First-principles data

compound & system & theory & remark & ΔΔE_ads vs. clean surface (positive = weaker binding) [eV] \\
\hline
SiH3Cl adsorbed on Si-terminated NbSi2(10-12) precovered with 6.5 Br per nm² & 1.53 nm² cell & optB88-vdW//rev-vdW-DF2 & the same calculation in rev-vdW-DF2 missed its lab check on clean surfaces; the surface itself rearranges; an adsorbed state may be short-lived; it binds differently on the clean surface & 0.46 \\